MS2 run on CeCs2I5Br (No. 8) (remark: doubtful: it includes the strain energy of another functional's geometry) finished: mixing enthalpy with respect to P-3m1 Cs2CeBr6 and P-3m1 Cs2CeI6 = 2.149 meV atom⁻¹